Simulation summary

the third transition state in the aqueous cleavage of the Ga-Sb bond of Ga(OH)2(H2O)-SbH2 (a cluster model of GaSb) by HBr (3 further explicit waters, etchant at 1 mol/L, its parts already together, a path on which the metal first binds the new group; at this point: Ga-Sb breaks) was studied in ωB97M-V/SMD//B3LYP-D4, where its Ga-Sb Wiberg bond order (bond to the leaving group) equals 0.44, its intrinsic atomic orbital charge on the central Ga equals 1.03 e and its intrinsic atomic orbital charge on the leaving Sb equals 0.52 e.